GGA-PBEsol gives Ag5Al2 (I4/mmm) an electronic density of states near the Fermi level (within about 0.2 eV) of 0.243 states/eV per atom, a C11 of 139.6 GPa, a C12 of 98.95 GPa, a C13 of 116.7 GPa, a C33 of 103.7 GPa and a C44 of 68.42 GPa.